DFT results

Task: estimate the DFT-r2SCAN result for CaCu₂Al (space group R-3m, rhombohedral).
Answer: elastic Debye temperature 355.1 K

Q: What does DFT-r2SCAN give for La₄PTe₂Se (space group P2/m, monoclinic)?
A: The elastic Debye temperature is 251.2 K.

Task: estimate the DFT-r2SCAN result for Sc₂SbBi (space group R-3m, rhombohedral).
Answer: elastic Debye temperature 267.9 K

Task: estimate the DFT-r2SCAN result for ScHfPd₄Si₂ (space group Amm2, orthorhombic).
Answer: elastic Debye temperature 364.4 K

Q: What does DFT-PBEsol give for TaB (space group Pnma, orthorhombic)?
A: The elastic Debye temperature is 585.3 K.

Q: What does DFT-PBEsol give for AuNiS₂ (space group P2/c, monoclinic)?
A: The elastic Debye temperature is 266.1 K.

Q: What does DFT-PBEsol give for imiterite Ag₂HgS₂?
A: The elastic Debye temperature is 164.9 K.

Q: What does PET-OMat-S (machine-learned potential) give for Zr₅Tl (space group P-62m, hexagonal)?
A: The elastic Debye temperature is 271.1 K.